[DFT-HSE06] aluminum nitride, substitutional Ti impurity at the Al site adjacent to a substitutional Si impurity at the Al site, charge +1, spin 1/2, about C1 symmetry, nucleus: N with 3 Al at 1.87 to 1.88 Å and 1 Ti at 2.06 Å, 2.06 Å from the atom with the most spin: isotropic part of the nitrogen-14 hyperfine tensor = -2.97 MHz, axial part b of the ¹⁴N hyperfine interaction (A∥ = a_iso + 2b) = 1.26 MHz, e²Qq/h (¹⁴N) = 0.42 MHz, asymmetry of the EFG tensor = 0.24, N↑ − N↓ in the atom's Voronoi cell = 0.026 electrons, PAW-sphere s spin population of the atom = -0.001 electrons
[DFT-HSE06] gallium(III) nitride, H interstitial adjacent to a substitutional As impurity at the N site, charge 0, spin 1/2, about Cs symmetry, nucleus: N with 4 Ga at 1.94 to 1.95 Å, 4.82 Å from the atom with the most spin, mean of 2 alike (remark: this charge is never the stable one): isotropic part of the nitrogen-14 hyperfine tensor = 3.27 MHz, axial part b of the ¹⁴N hyperfine interaction (A∥ = a_iso + 2b) = 0.19 MHz, e²Qq/h (¹⁴N) = -0.12 MHz, asymmetry of the EFG tensor = 0.74, N↑ − N↓ in the atom's Voronoi cell = 0.005 electrons, PAW-sphere s spin population of the atom = 0.001 electrons
[DD-PBE0 on HSE06 geometries] h-boron nitride, H interstitial adjacent to a substitutional C impurity at the B site, at the measured lattice, charge +1, spin 1/2, about C3v symmetry, nucleus: N with 3 B at 1.43 to 1.46 Å, 3.23 Å from the atom with the most spin, mean of 3 alike (remark: this charge is never the stable one): isotropic part of the nitrogen-14 hyperfine tensor = 1.38 MHz, axial part b of the ¹⁴N hyperfine interaction (A∥ = a_iso + 2b) = 1.70 MHz, e²Qq/h (¹⁴N) = -0.08 MHz, N↑ − N↓ in the atom's Voronoi cell = 0.033 electrons